{"compound": "zirconium nitride (ZrN)", "space_group": "P6₃/mmc, hexagonal", "system": "(112̄0) in-plane biaxial strain of -1%", "method": "LDA", "lowest optical-branch frequency at the BZ center (negative for an imaginary mode) [cm-1]": 190.6}
{"compound": "CuPt-ordered InGaAs2", "space_group": "R3m", "system": "-2% biaxial strain in the (0001) plane", "method": "MACE-MPA-0 (machine-learned potential)", "lowest optical-branch frequency at the BZ center (negative for an imaginary mode) [cm-1]": 46.09}
{"compound": "Pt2BeGe", "space_group": "Fm-3m", "method": "SevenNet-0 (machine-learned potential)", "lowest optical-branch frequency at the BZ center (negative for an imaginary mode) [cm-1]": -181.1}
{"compound": "ε-InSe", "space_group": "P-6m2", "system": "+3% biaxial strain in the (0001) plane, other dimensions held", "method": "PBE+D3(BJ)", "lowest optical-branch frequency at the BZ center (negative for an imaginary mode) [cm-1]": 17.22}
{"compound": "zirconium disulfide (ZrS₂)", "system": "atomically thin sheet", "method": "MS2", "lowest optical-branch frequency at the BZ center (negative for an imaginary mode) [cm-1]": 165.0}
{"compound": "CaF2-type nickel disilicide", "system": "+2% [111] uniaxial strain", "method": "GFN1-xTB (tight binding)", "lowest optical-branch frequency at the BZ center (negative for an imaginary mode) [cm-1]": 160.6}
{"compound": "L10 NiZn", "system": "(001) in-plane biaxial strain of +1%", "method": "GGA-PBEsol", "lowest optical-branch frequency at the BZ center (negative for an imaginary mode) [cm-1]": 245.7}
{"compound": "titanium monosulfide (TiS)", "space_group": "P6₃/mmc, hexagonal", "method": "r²SCAN", "lowest optical-branch frequency at the BZ center (negative for an imaginary mode) [cm-1]": 244.8}
{"compound": "Sr₃Nb₂SnO₉", "space_group": "P3̄m1, trigonal", "method": "SevenNet-l3i5 (machine-learned potential)", "lowest optical-branch frequency at the BZ center (negative for an imaginary mode) [cm-1]": -116.4}
{"compound": "lithium indium oxide (LiInO₂)", "space_group": "P6₃/mmc, hexagonal", "method": "r²SCAN", "lowest optical-branch frequency at the BZ center (negative for an imaginary mode) [cm-1]": -120.5}
{"compound": "ZnLaScO₄", "space_group": "I4mm, tetragonal", "method": "SevenNet-l3i5 (machine-learned potential)", "lowest optical-branch frequency at the BZ center (negative for an imaginary mode) [cm-1]": -196.6}
{"compound": "LiPtAl₂", "space_group": "Fm3̄m, cubic", "method": "GGA-PBEsol", "lowest optical-branch frequency at the BZ center (negative for an imaginary mode) [cm-1]": 196.7}
{"compound": "Ge3C", "space_group": "P-4m2", "method": "GGA-PBEsol", "lowest optical-branch frequency at the BZ center (negative for an imaginary mode) [cm-1]": 58.16}
{"compound": "Y₂AgGa", "space_group": "P4/mmm, tetragonal", "system": "under 1.5 GPa", "method": "PET-OMat-S (machine-learned potential)", "lowest optical-branch frequency at the BZ center (negative for an imaginary mode) [cm-1]": 94.64}
{"compound": "AgAu₂Sn", "space_group": "Pmm2, orthorhombic", "method": "MACE-MPA-0 (machine-learned potential)", "lowest optical-branch frequency at the BZ center (negative for an imaginary mode) [cm-1]": 23.36}
{"compound": "ZB indium arsenide", "system": "(001) in-plane biaxial strain of -3%", "method": "GFN1-xTB (tight binding)", "lowest optical-branch frequency at the BZ center (negative for an imaginary mode) [cm-1]": 232.8}
{"compound": "PbSiP₂", "space_group": "P3m1, trigonal", "system": "under 2 GPa", "method": "CHGNet 0.3.0+D3(BJ) (machine-learned potential)", "remark": "doubtful: it relaxed to a cell whose proportions differ from the given one's by over 8%", "lowest optical-branch frequency at the BZ center (negative for an imaginary mode) [cm-1]": 32.13}
{"compound": "InGa₂As₃", "space_group": "P3m1, trigonal", "system": "(101̄0) in-plane biaxial strain of +0.8%", "method": "PET-MAD-S 1.6+D3(BJ) (machine-learned potential)", "lowest optical-branch frequency at the BZ center (negative for an imaginary mode) [cm-1]": 46.22}
{"compound": "chalcopyrite zinc germanium arsenide", "system": "under uniaxial strain of +1.5% in the [001] direction, other dimensions fixed", "method": "PET-OMat-S (machine-learned potential)", "lowest optical-branch frequency at the BZ center (negative for an imaginary mode) [cm-1]": 71.63}
{"compound": "ordered Al₀.₅Ga₀.₅N", "space_group": "P3m1, trigonal", "system": "(112̄0) in-plane biaxial strain of -2%", "method": "r²SCAN+rVV10", "lowest optical-branch frequency at the BZ center (negative for an imaginary mode) [cm-1]": 188.0}
{"compound": "K₄Au₆S₅", "space_group": "P31m, trigonal", "method": "PET-OMat-S (machine-learned potential)", "lowest optical-branch frequency at the BZ center (negative for an imaginary mode) [cm-1]": 21.81}
{"compound": "ordered In₀.₂₅Al₀.₇₅N", "space_group": "P3m1, trigonal", "system": "-1.2% [0001] uniaxial strain", "method": "GGA-PBEsol", "lowest optical-branch frequency at the BZ center (negative for an imaginary mode) [cm-1]": 93.78}
{"compound": "TaWNb2P4", "space_group": "Amm2", "method": "PET-OMat-S (machine-learned potential)", "lowest optical-branch frequency at the BZ center (negative for an imaginary mode) [cm-1]": 125.0}
{"compound": "ordered Hg₀.₅Zn₀.₅S", "space_group": "P3m1, trigonal", "system": "-1.6% [0001] uniaxial strain", "method": "PET-MAD-S 1.6 (machine-learned potential)", "lowest optical-branch frequency at the BZ center (negative for an imaginary mode) [cm-1]": 37.87}
{"compound": "InScAl2O6", "space_group": "P21/c", "method": "GGA-PBE", "lowest optical-branch frequency at the BZ center (negative for an imaginary mode) [cm-1]": -79.21}
{"compound": "BiSbTe₃", "system": "atomically thin sheet, strained +1.6% along both in-plane axes", "method": "PET-OMAD-S (machine-learned potential)", "lowest optical-branch frequency at the BZ center (negative for an imaginary mode) [cm-1]": 41.26}
{"compound": "Ni7Pd", "space_group": "Fm-3m", "method": "EAM (force field)", "lowest optical-branch frequency at the BZ center (negative for an imaginary mode) [cm-1]": 111.3}
{"compound": "ScAlO3", "space_group": "Pm-3m", "method": "MACE-MPA-0 (machine-learned potential)", "lowest optical-branch frequency at the BZ center (negative for an imaginary mode) [cm-1]": -249.2}
{"compound": "Cs₃NbO₈", "space_group": "I4̄2m, tetragonal", "method": "GGA-PBEsol", "lowest optical-branch frequency at the BZ center (negative for an imaginary mode) [cm-1]": 34.62, "average high-frequency dielectric constant": 3.038, "mean long-wavelength refractive index": 1.743, "optical anisotropy Δn (ne − no)": -0.005}
{"compound": "Pt2In3Ga", "space_group": "P-4m2", "method": "MACE-MPA-0 (machine-learned potential)", "lowest optical-branch frequency at the BZ center (negative for an imaginary mode) [cm-1]": 63.38}
{"compound": "Hg₃Sb", "space_group": "Pmmm, orthorhombic", "method": "GGA-PBEsol", "lowest optical-branch frequency at the BZ center (negative for an imaginary mode) [cm-1]": -35.31}
{"compound": "Mn₂Fe₃CoNi₄", "space_group": "P4mm, tetragonal", "method": "MACE-MPA-0 (machine-learned potential)", "lowest optical-branch frequency at the BZ center (negative for an imaginary mode) [cm-1]": 66.85}